| Compound | Symmetry | Functional | Result |
|---|---|---|---|
| Fe3Co4 | I4/mmm | r²SCAN | mean surface energy of the equilibrium shape 2.65 J/m²; share of the equilibrium shape on its main form of face 30 %; flatness of the equilibrium shape 1.01; sphericity of the equilibrium shape 0.96; formation energy of a 5 nm particle 0.157 eV per atom |
| Nb4W2Mo3 | I4/mmm | r²SCAN | formation energy -0.1 eV per atom |
| Mg36Ir17Au | P4/mmm | r²SCAN | formation energy -0.4 eV per atom |
| LaAgZnAs2 | P3m1 | r2SCAN+rVV10 | net magnetic moment 0.0 μB per atom |